a free-standing (001) film of 6 cation layers cut from monoclinic (P21/c) Hf0.5Zr0.5O2 (Hf and Zr in alternate planes, 2×1 cell, bare, doped with 2 In for Hf and 1 O vacancy per 53 Å² cell, dopants in the second cation layer at the face with the lower vacuum level before doping) was studied in r²SCAN+rVV10 (remark: this method missed its lab check; includes a lasting rearrangement of the host), where its energy change on moving In from the film's middle to the site, negative if favorable equals -0.172 eV per In.